Calculated properties

Ca3SeO6 (R-3, No. 148) / r2SCAN / highest infrared-active longitudinal optical mode frequency 697 1/cm